HSE06 (partly with r2SCAN force constants) + T-matrix and Boltzmann transport gives a Gd substitutional in diamond (carbon) (-1 charge state, 1 × 10²⁰ defects per cm³, at 300 K within the relaxation time approximation, excluding scattering by free carriers) (remark: the same calculation in r2SCAN missed its lab check on dopants that give free carriers; from a small supercell, whose images affect the defect strongly) a phonon frequency (below which 50% of the heat is carried) of 12 THz and a phonon mean free path (below which 50% of the heat is carried) of 110 nm.
r2SCAN-D4//ωB97X-D3(BJ) gives the gas-phase dissociative ionization e⁻ + SiHCl3 → SiHCl2⁺ + Cl + 2 e⁻ (remark: not checked against measurements) a thermochemical threshold energy at 0 K of 12.53 eV.
LAK predicts that IrNbSi [Pnma] (DFT-r2SCAN optimised structure, b_0 < a_0 < c_0) has a mean Fermi velocity of 3.39 ×10⁵ m/s.
rev-vdW-DF2 predicts that Ni(CH2CHCH2)Cp adsorbed on Al/Ni-terminated NiAl(110) precovered with 12.8 Al per nm² (0.94 nm² cell) has a shortest bond from adsorbate Ni to surface Al of 2.66 Å, a longest Ni-C bond length within the adsorbate of 2.21 Å and a longest C-C bond length within the adsorbate of 1.44 Å.
RPBE//rev-vdW-DF2 gives the elementary step BBr3* + * → BBr2* + Br* on Mo(110) (remark: the saddle is mainly another motion than the bond's breaking; a reactant or product has no intact minimum) an activation barrier from the adsorbed reactant of 0.12 eV and an energy of the transition state relative to the gas-phase reactant of 0.16 eV.
HSE06 gives La on Hf's site in monoclinic HfO2 [P21/c] (charge +2, spin 3/2, about C1 symmetry, nucleus: O with 3 Hf at 2.13 to 2.17 Å, 1 La at 2.37 Å and 1 O at 2.37 Å, 2.37 Å from the atom with the most spin) (remark: a lower, rearranged state exists) an isotropic ¹⁷O hyperfine coupling a of -2.10 MHz, an axial ¹⁷O hyperfine coupling b (A∥ = a + 2b) of -3.27 MHz, a quadrupole coupling eQVzz/h of ¹⁷O of 0.64 MHz, a field-gradient asymmetry η of 0.85, a net spin on the atom (in its Voronoi cell) of 0.053 electrons and a net s spin on the atom (in its PAW sphere) of 0.001 electrons.
optB88-vdW//rev-vdW-DF2 predicts that the (210) face of nickel disilicide [Fm-3m] (outer planes as cut: Si2/Ni/Si2/Ni at depths of 0.0/0.6/1.2/1.8 Å) (remark: not checked against measurements; in this method the crystal is unstable against its neighbouring phases) has a surface energy (at mid-range chemical potentials) of 1.24 J/m².
r²SCAN predicts that a Sc-for-Ga substitution in wurtzite gallium(III) nitride (most favourable atomic arrangement for each defect charge) (remark: not checked against measurements) has a lowest principal value of the elastic dipole (positive if it expands the crystal) (charge 0) of 5.1 eV, a middle principal value of the elastic dipole (positive if it expands the crystal) (charge 0) of 7.8 eV and a highest principal value of the elastic dipole (positive if it expands the crystal) (charge 0) of 7.8 eV.
HSE06 on r2SCAN geometries gives an O atom (bonded to 3 In; 3.17 Å from the defect) at an O vacancy holding one H (charge -1; as H on metal; the missing O was bonded to 2 In and 1 Zn; nearest metals Zn at 1.7 Å, In at 1.7 Å, In at 2.3 Å, Zn at 3.2 Å and In at 3.3 Å) in InGaZnO4 (amorphous, low density, 5.53 g/cm³) (remark: such values missed their lab check; a learned potential made the glass; metals trap two of the electrons, and in HSE06 such forms are almost never as stable as charge +1) a quadrupole coupling C_Q of ¹⁷O of 4.04 MHz.
rev-vdW-DF2//r2SCAN+rVV10 predicts that Sr(C5Me5)2 adsorbed on hydroxylated α-Al2O3(0001), with 15.3 bridging OH per nm² (molecularly adsorbed at 0.73 per nm²) (remark: not checked against measurements) has an adsorption energy (negative if bound) of -1.03 eV.
transition-state theory on HSE06-D3(BJ)//r2SCAN+rVV10 gives tricarbonyl(trimethylenemethane)ruthenium adsorbed on a full inhibitor layer of trimethoxy(phenyl)silane (bound by SiPh(OMe)3 + H* → SiC8H11O2* + CH4O; 2.1 per nm²) on amorphous SiO2 surface with an OH density of 4.1 nm⁻² (1.45 nm² supercell, gas pressure 10 Pa) (remark: not checked against measurements; one patch of a glass that a learned potential made; the slab has a lower form; with estimated vibrations) a log10 of the equilibrium fractional coverage by the intact molecule, ignoring reactions (250 °C) of -7.8.
r2SCAN+rVV10 gives SiMe3(NMe2) adsorbed on bare monoclinic ZrO2(-111) (molecularly adsorbed at 0.75 per nm²) a net Bader charge on the adsorbate of 0.06 e and a vacuum level shift on adsorption of -0.80 eV.
HSE06 gives a Pt interstitial in beta-silicon nitride (charge -1, spin 1/2, about C3h symmetry, nucleus: Si with 4 N at 1.73 to 1.74 Å, 6.06 Å from the atom with the most spin, mean of 6 alike) (remark: this charge is never the stable one; the isotropic part lacks core polarization) an isotropic ²⁹Si hyperfine coupling a of -1.36 MHz and an axial ²⁹Si hyperfine coupling b (A∥ = a + 2b) of -0.05 MHz.
r2SCAN+rVV10 gives free-standing rs-MgO(210) (bulk space group Fm-3m, thickness of 16 cation layers) (2×1 slab, coverage of 2 H2O per 39 Å² on each face) (remark: not checked against measurements) a mean cation Bader charge in cation layer 7 (counted from the surface, mean of both faces) of 1.67 e and a mean cation Bader charge in cation layer 8 (counted from the surface, mean of both faces) of 1.67 e.
r²SCAN predicts that an O atom (bonded to 2 Ga and 1 Zn; 2.76 Å from the defect) at an O vacancy holding one H (charge +1; as H on metal; the missing O was bonded to 2 Ga and 2 Zn; nearest metals Ga at 1.8 Å, Zn at 2.1 Å, Ga at 2.4 Å, Zn at 2.6 Å and Ga at 3.4 Å) in amorphous Ga-Zn oxide (Ga:Zn = 2:1) (remark: such values missed their lab check; a learned potential made the glass) has a quadrupole coupling C_Q of ¹⁷O of 5.40 MHz and a field-gradient asymmetry η of 0.47.
rev-vdW-DF2 gives the splitting of the PF adsorbate into fluorine and phosphorus adatoms on the silicon-terminated (011) face of IrSi (unit-cell edges b < a < c) (remark: not checked against measurements) a reaction energy (each species adsorbed separately) of -0.85 eV.
rev-vdW-DF2 with HSE06 band edges gives an Al interstitial in zinc-blende Ge0.5Si0.5 [F-43m] (using elemental reference phases for the atomic chemical potentials) (remark: a lower state may be missing; not checked against measurements) a formation energy with Fermi level in mid gap of 2.70 eV and a most stable charge with Fermi level in mid gap of 1 e.
r²SCAN predicts that a Re-for-Al substitution in ruthenium aluminide [Pm-3m] (remark: not checked against measurements) has a formation energy relative to that of Re's most stable site (extreme Ru-rich limit, where a native defect costs no energy) of 0.00 eV, a formation energy relative to that of Re's most stable site (extreme Al-rich limit, where a native defect costs no energy) of 0.00 eV and a formation energy relative to that of Re's most stable site (chemical potentials midway between their two extremes) of 0.00 eV.
rev-vdW-DF2 predicts that the elementary step CH3C(CH)O* → CH3CCH* + O* at the N/Ti-terminated (100) surface of TiN (remark: not checked against measurements) has a reaction energy (each species adsorbed separately) of 1.05 eV.
DD-PBE0 on HSE06 geometries predicts that interstitial H next to interstitial H in rutile TiO2 [P42/mnm] (charge +1, spin 1/2, about C1 symmetry, nucleus: Ti with 6 O at 1.99 to 2.04 Å, with the most spin) (remark: hardly checked against measurements for such a metal; this charge is never the stable one; much of the isotropic part may be the PAW potential's error; the orbital term is left out, and may be large) has an isotropic ⁴⁷Ti hyperfine coupling a of 21.9 MHz.
ωB97M-V//ωB97X-D3(BJ) gives gaseous W(NH2) (name: amidotungsten) (remark: a ground state's spin is unsure) an electronic energy of the sextet relative to the quartet of 0.30 eV.
r2SCAN molecular dynamics predicts that one impact of a neutral 15 eV Ar atom on pristine copper (111) surface (incidence: normal, aim offset: 0.1 Å from the highest Cu, impact parameters: 0.10 Å (Cu, top) and 1.36 Å (Cu, 2.1 Å below top), slab: 0 K, depth origin: highest host atom (negative = above)) (remark: one trajectory, not a mean) has a gain in potential energy (at 79.2 fs) of 6.34 eV, a gain in potential energy (at 98 fs) of 6.46 eV, a gain in potential energy (at 116.7 fs) of 7.65 eV and a gain in potential energy (at 157 fs) of 7.80 eV.
scalar-relativistic PBE0 predicts that a two-atom system of uncharged Rb and Nb in free space (lowest state found, E(AB) − E(A) − E(B)) (remark: not checked against measurements) has an interaction energy (2.2 Å apart) of 1.525 eV, an interaction energy (2.4 Å apart) of 0.431 eV, an interaction energy (2.6 Å apart) of -0.095 eV and an interaction energy (2.8 Å apart) of -0.345 eV.
r2SCAN+rVV10 predicts that HfCp2Cl2 adsorbed on Si(100)-(2×1), with one H on each dimer atom (molecularly adsorbed at 0.85 per nm²) has a net Bader charge on the adsorbate of -0.02 e and a vacuum level shift on adsorption of -0.26 eV.